{"formula": "VWTiC₃", "sg": "#156", "xc": "HSE12s", "remark": "without LO-TO splitting", "top optical phonon [cm⁻¹]": 719}
{"formula": "ZrNiO₃", "sg": "#148", "xc": "r²SCAN", "remark": "without LO-TO splitting", "top optical phonon [cm⁻¹]": 661}
{"formula": "Y₄AsBiSb₂", "sg": "#65", "case": "-2.4% biaxial strain in the (001) plane", "xc": "MACE-MPA-0 (machine-learned potential)", "remark": "without LO-TO splitting", "top optical phonon [cm⁻¹]": 200}
{"formula": "Ga₅InP₄As₂", "sg": "#156", "xc": "GFN1-xTB (tight binding)", "remark": "without LO-TO splitting", "top optical phonon [cm⁻¹]": 349}
{"formula": "BaS3", "sg": "Aea2", "case": "+2.4% uniaxial strain along [010]", "xc": "r²SCAN", "remark": "without LO-TO splitting", "top optical phonon [cm⁻¹]": 477}
{"formula": "Co₃Fe₂Ge", "sg": "#164", "case": "-1% uniaxial strain along [0001]", "xc": "GGA-PBEsol", "remark": "without LO-TO splitting", "top optical phonon [cm⁻¹]": 277}
{"formula": "MgCd3Te4", "sg": "P3m1", "case": "+1% uniaxial strain along [1-100]", "xc": "MACE-MPA-0 (machine-learned potential)", "remark": "without LO-TO splitting", "top optical phonon [cm⁻¹]": 236}
{"formula": "TlRbO₂", "sg": "#166", "xc": "GGA-PBEsol", "remark": "without LO-TO splitting", "top optical phonon [cm⁻¹]": 411}